Computed values

HSE06 (relaxed in HSE06) run on nitrogen-on-oxygen substitutional defect in InGaZnO4 (amorphous, 270 K/ps cooling), oxygen site, nearest neighbors in the defect-free cell: Ga 1.84 Å, Zn 2.05 Å, In 2.14 Å, Zn 2.18 Å (remark: a learned potential made the glass; not checked against measurements, and a related check on crystals missed; one site in one model) finished: trap depth Ec − Et (+/0) = 1.37 eV, trap depth Ec − Et (0/-) = 1.16 eV, trap level Et − Ev (+/-) = 1.17 eV, trap level Et − Ev (+/0) = 1.06 eV, trap level Et − Ev (0/-) = 1.27 eV
r2SCAN run on self-trapped holes (a peroxide at charge +2) in amorphous In2O3, on atoms within a few Å of an O site at the top of the valence band, originally bonded to In at 2.05 Å, In at 2.07 Å, In at 2.08 Å (remark: a learned potential made the glass; not checked against measurements, and a related check on crystals missed; a single hole may be bound too weakly; one site in one model; includes a lasting rearrangement of the glass) finished: trap depth Ec − Et (2+/+) = 0.86 eV, trap depth Ec − Et (+/0) = 0.89 eV, trap level Et − Ev (2+/+) = 0.19 eV, trap level Et − Ev (+/0) = 0.17 eV
HSE06 run on interstitial O in amorphous In-Ga-Zn-O with an In:Ga:Zn atomic ratio of 5:1:6, at a site where it rests at charge 0 as a peroxide ion, with O bonded to In at 2.20 Å, In at 2.28 Å, In at 2.55 Å, and O bonded to In at 2.23 Å, In at 2.28 Å, Zn at 2.40 Å (remark: a learned potential made the glass; not checked against measurements, and a related check on crystals missed; the RPA puts such levels lower in energy; one site in one model; includes a lasting rearrangement of the glass) finished: trap depth Ec − Et (0/2-) = 0.70 eV
DD-PBE0 run on F on O's site in amorphous In-Ga-Zn oxide (In:Ga:Zn = 1:4:1), at an O site originally bonded to Ga at 1.82 Å, Zn at 1.96 Å, In at 2.08 Å (remark: a learned potential made the glass; not checked against measurements; one site in one model) finished: trap depth Ec − Et (+/-) = 0.08 eV
r2SCAN run on O-site N dopant in amorphous InGaZnO (In/Ga/Zn = 5/1/3), O site with d(O–Ga) = 1.85 Å and d(O–Zn) = 1.94, 1.95 Å in the defect-free cell (remark: a learned potential made the glass; not checked against measurements, and a related check on crystals missed; a single hole may be bound too weakly; one site in one model) finished: trap depth Ec − Et (+/0) = 0.72 eV, trap depth Ec − Et (0/-) = 0.46 eV, trap level Et − Ev (+/0) = 0.46 eV, trap level Et − Ev (0/-) = 0.73 eV
HSE06 run on an O vacancy holding one H in amorphous In-Ga-Zn oxide (In:Ga:Zn = 3:1:1), mean over 4 sites with 3 In around the site (remark: a learned potential made the glass; not checked against measurements; the RPA puts such levels lower in energy; leaves out sites that trap nothing; some of its traps are shallow in r2SCAN, and may ionise in a larger cell) finished: trap depth Ec − Et (+/-) = -1.00 eV, E_CBM − ε(+1/-1), with any energy-lowering hop made in each charge state = -1.14 eV
DD-PBE0 run on H at an O vacancy site in amorphous Ga Zn oxide with Ga and Zn in the atomic ratio 2:1, site-averaged value (remark: a learned potential made the glass; not checked against measurements; some of its traps are shallow in r2SCAN, and may ionise in a larger cell) finished: trap depth Ec − Et (+/-) = 0.30 eV, E_CBM − ε(+1/-1), with any energy-lowering hop made in each charge state = 0.26 eV
DD-PBE0 run on interstitial H in amorphous In-Ga-Zn-O with an In:Ga:Zn atomic ratio of 1:2:1, S5 (171-atom structural model) (remark: a learned potential made the glass; not checked against measurements) finished: depth of the (+1/-1) level below the conduction band edge with each charge state at its most stable site and only the hydride counted at -1 = 0.09 eV, (+1/-1) charge transition level below the conduction band minimum, between the most stable site of each charge state = 0.39 eV
HSE06 (relaxed in HSE06) run on interstitial O2 molecule in amorphous In-Ga-Zn oxide (In:Ga:Zn = 10:1:1), at a site next to a void, relaxing in charge state 0 to triplet O2 with one O–Zn bond of 2.49 Å and the other O not bonded to any metal (remark: a learned potential made the glass; not checked against measurements, and a related check on crystals missed; one site in one model; includes a lasting rearrangement of the glass) finished: trap depth Ec − Et (0/2-) = 0.56 eV, trap depth Ec − Et (0/-) = 0.22 eV, trap depth Ec − Et (-/2-) = 0.90 eV
HSE06 run on O-site F dopant in amorphous InGaZnO (In/Ga/Zn = 1/3/6), O site, d(O–Ga) = 1.87, 1.95 Å and d(O–Zn) = 1.99, 2.33 Å in the pristine structure (remark: a learned potential made the glass; not checked against measurements; one site in one model) finished: trap depth Ec − Et (+/-) = -0.43 eV
HSE06 (relaxed in HSE06) run on N on O's site in amorphous Ga-Zn oxide (Ga:Zn = 1:2), at an O site originally bonded to Ga at 1.83 Å, Ga at 1.85 Å, Zn at 1.99 Å (remark: a learned potential made the glass; not checked against measurements, and a related check on crystals missed; the RPA puts such levels lower in energy; one site in one model) finished: trap depth Ec − Et (+/-) = 1.55 eV
HISS run on O_i in a-In-Ga-O (In:Ga = 1:2), site where the 0 charge state forms a peroxide anion, each O coordinated to two Ga, at 1.88 and 2.12 Å for one O and 2.00 and 2.01 Å for the other (remark: a learned potential made the glass; not checked against measurements, and a related check on crystals missed; one site in one model; includes a lasting rearrangement of the glass) finished: trap depth Ec − Et (0/2-) = 1.94 eV, trap level Et − Ev (0/2-) = 2.07 eV
HSE06 (relaxed in HSE06) run on amorphous indium gallium oxide (3:1 In:Ga) with one O replaced by Cl, fourfold O site in the pristine host, with Ga at 1.97 Å and In at 2.12, 2.19 and 2.32 Å (remark: a learned potential made the glass; not checked against measurements; one site in one model; includes a lasting rearrangement of the glass) finished: trap depth Ec − Et (+/-) = -0.78 eV
r2SCAN run on N on O's site in amorphous In-Ga-Zn oxide (In:Ga:Zn = 1:3:2), at an O site originally bonded to Ga at 1.89 Å, Zn at 1.99 Å, Zn at 1.99 Å, Zn at 2.00 Å (remark: a learned potential made the glass; not checked against measurements, and a related check on crystals missed; a single hole may be bound too weakly; one site in one model) finished: trap depth Ec − Et (+/0) = 0.67 eV, trap depth Ec − Et (0/-) = 0.80 eV, trap level Et − Ev (+/0) = 0.92 eV, trap level Et − Ev (0/-) = 0.79 eV
r2SCAN run on F on O's site in amorphous In-Ga-Zn oxide (In:Ga:Zn = 2:1:1), at an O site originally bonded to Zn at 1.98 Å, In at 2.07 Å, In at 2.15 Å, In at 2.28 Å (remark: a learned potential made the glass; not checked against measurements; one site in one model; in a larger cell the conduction band may take its electrons) finished: trap depth Ec − Et (+/-) = -0.68 eV
HSE06 (relaxed in HSE06) run on H_i in a-In-Ga-O (In:Ga = 2:1), S8 (180-atom structural model) (remark: a learned potential made the glass; not checked against measurements; the RPA puts such levels lower in energy) finished: depth of the (+1/-1) level below the conduction band edge with each charge state at its most stable site and only the hydride counted at -1 = -1.23 eV, (+1/-1) charge transition level below the conduction band minimum, between the most stable site of each charge state = -0.86 eV